First-principles data

Formula  Space group  System  Functional  Remark  E_surf [J/m^2]
Fe5Pt3  Cmmm, #65  (1 1 0) slab  r2SCAN meta-GGA  -  2.07
Al2SbP  I-42d  (110) surface  r2SCAN meta-GGA  -  0.79
Mn2Fe5Al  I4/mmm, #139  (1 1 6) slab  r2SCAN meta-GGA  -  2.36
Zn2SiTe4  I-4, #82  (1 1 0) slab  r2SCAN+rVV10  -  0.68
Na3BiO3  I-43m  (100) surface  r2SCAN meta-GGA  -  0.29
Ti4O3N  Pm-3m, #221  (3 1 0) slab  r2SCAN meta-GGA  perhaps lowered by a distortion  1.38
NiRu3Ga4  Pmmm, #47  (0 1 0) slab, no spin  r2SCAN meta-GGA  -  1.90
YReFe11  Imm2, #44  (1 0 1) slab  r2SCAN meta-GGA  -  2.21
Rb2Li2SiO4  P-1, #2  (0 1 1) slab  r2SCAN meta-GGA  -  0.45
chalcopyrite-type ZnSnP2  -  (1 1 0) slab  r2SCAN meta-GGA  -  0.83
FeGa  R-3m  (02-21) surface  r2SCAN meta-GGA  -  1.60
WFe2  P63/mmc  (21-30) surface  r2SCAN meta-GGA  -  3.02
Cs2Hg3I8  Cm  (100) surface  r2SCAN meta-GGA  -  0.09
VRe2O9  Cmc21  (021) surface  r2SCAN+rVV10  -  0.29
ordered Sc0.25Al0.75N  Cm, #8  (1 0 -1) slab  r2SCAN meta-GGA  -  1.94
ZrNiPb half-Heusler  -  (1 1 1) slab, no spin  r2SCAN meta-GGA  -  1.71
Na2Mn3O7  P-1, #2  (1 -1 0) slab  r2SCAN+U  -  0.62
Co2Sc2O3Se2  Immm, #71  (1 0 7) slab  r2SCAN meta-GGA  -  0.70
CdSbP  I212121, #24  (1 3 0) slab  r2SCAN meta-GGA  -  0.54
HfSn2O6  P42/mnm, #136  (1 1 0) slab  r2SCAN meta-GGA  -  1.27
CuZnTe2  I-42d, #122  (0 0 1) slab  r2SCAN+rVV10  -  0.53
C22F14  C2/m, #12  (0 2 1) slab  r2SCAN+rVV10  -  0.15
HfCoSi  Pnma, #62  (1 0 1) slab  r2SCAN meta-GGA  -  2.18
Pd2MnSn  Fm-3m, #225  (3 3 1) slab  r2SCAN meta-GGA  -  1.20